Simulation summary

We ran r2SCAN+rVV10 on an individual aluminum atom adsorbed on the (0001) surface of ruthenium under an equibiaxial compressive strain of 1.5% (remark: not checked against measurements; the program warned about an electronic state) and found that its hopping diffusion barrier in the easiest direction is 0.170 eV.